Calculated properties

Formula & Symmetry & System & Functional & Maximum host-atom displacement Δr_max [Å] \\
\hline
CaFe₄Al₈ & C2/m & neutral B in an interstitial position, 26-atom cell & DFT-PBEsol & 0.366 \\
delafossite YbAgO₂ & - & neutral H in an interstitial position, 28-atom cell & DFT (r2SCAN) & 0.777 \\
InGa₂B₂As₅ & Cm & neutral In self-interstitial, 30-atom cell & DFT (r2SCAN) & 2.028 \\
BaPt₂Ga₂ & I4/mmm & neutral Ba self-interstitial, 25-atom cell & DFT (r2SCAN) & 2.219 \\
Zn3GaO4 & I-42m & neutral H interstitial, 32-atom cell & DFT (r2SCAN) & 0.158 \\
Hf₂ZrPd₄Si₄ & C2/m & neutral Pd self-interstitial, 33-atom cell & DFT (r2SCAN) & 0.504 \\
NbMoSe₄ & R3m & neutral Nb self-interstitial, 24-atom cell & r2SCAN+D3(BJ) & 0.163 \\
TiVW₄N₆ & Pm & neutral C in an interstitial position, 24-atom cell & DFT (r2SCAN) & 0.690 \\
RbCrSe₂ & R-3m & neutral Li in an interstitial position, 28-atom cell & DFT (r2SCAN) & 0.166 \\
USbTe & P4/nmm & neutral H interstitial, 24-atom cell & DFT-PBEsol & 0.178 \\
Zr₄C₃Si & P6₃/mmc & neutral H in an interstitial position, 64-atom cell & DFT (r2SCAN) & 0.277 \\
Fe₃Sn₇ & Im-3m & neutral H in an interstitial position, 40-atom cell & DFT (r2SCAN) & 0.231 \\